compound & symmetry & method & remark & top optical phonon [cm-1] \\
\hline
Mg$_{3}$Y$_{3}$Au$_{2}$Cu & P-62m, no. 189 & PET-OMAD-S (machine-learned potential) & without LO-TO splitting & 254 \\